Calculations on a surface Zr atom (bonded to 6 O, and to C of the adsorbate; 1.2 Å below the adsorbate-free surface's top heavy atom) beside intact adsorbed 1,3-dimethylimidazol-2-ylidene on monoclinic ZrO₂(1̄11) hydroxylated to 4.5 bridged OH groups/nm² (θ = 0.75 nm⁻²) with HSE06 ΔSCF on r2SCAN+rVV10 geometries (remark: its lab check passed, but had no case like this; its calibration, in a metal, may not carry over; a bond of the surface opens; less sure for a transition metal in a compound) yield a core-level Zr 3d5/2 binding energy (from the vacuum level of the adsorbate-free surface, calibrated to one measured line) of 186.26 eV.
With PBEsol ΔSCF on r2SCAN+rVV10 geometries, we obtain for a Zr atom (bonded to 4 N, and to F of the surface) of intact adsorbed Zr(NMe2)4 on Si(100)-(2×1), with one F on each dimer atom (coverage 0.85 per nm²) (remark: its lab check passed, but had no case like this; its calibration, in a metal, may not carry over; at best metastable, as a reacted form is lower; less sure for a transition metal in a compound) a core-level Zr 3d5/2 binding energy (from the vacuum level of the adsorbate-free surface, calibrated to one measured line) of 186.11 eV.
With PBEsol ΔSCF on r2SCAN+rVV10 geometries, we obtain for a Zr atom (in H2O2Zr; bonded to 2 O, and to 2 O of the surface) of the adsorbed product of the step O-H* + O-Zr(OH)3* → (O)2Zr(OH)2* + H2O (earlier: ZrCl4 binds at O-H and loses Cl as HCl, then H2O replaces the grafted group's Cl with OH, releasing HCl (three times)) on hydroxylated (1̄11) face of monoclinic-phase HfO₂ bearing 2.3 terminal and 2.3 bridging OH groups per square nanometer (θ = 0.76 nm⁻²) (remark: its lab check passed, but had no case like this; its calibration, in a metal, may not carry over; the product may have lower forms; less sure for a transition metal in a compound) a core-level Zr 3d5/2 binding energy (from the vacuum level of the adsorbate-free surface, calibrated to one measured line) of 186.61 eV.
With PBEsol ΔSCF on r2SCAN+rVV10 geometries, we obtain for a Zr atom (bonded to 3 N and 5 C, and to O of the surface) of intact adsorbed ZrCp(NMe2)3 on dehydrated amorphous SiO₂ surface exposing strained silicon atoms and bearing 1.4 free OH groups per square nanometer (θ = 0.69 nm⁻²) (remark: its lab check passed, but had no case like this; one small patch, and a learned potential made the glass; the surface is metastable, as it has a lower form; partly dissociated, with a bond stretched by over 18%; its calibration, in a metal, may not carry over; at best metastable, as a reacted form is lower; less sure for a transition metal in a compound) a core-level Zr 3d5/2 binding energy (from the vacuum level of the adsorbate-free surface, calibrated to one measured line) of 187.19 eV.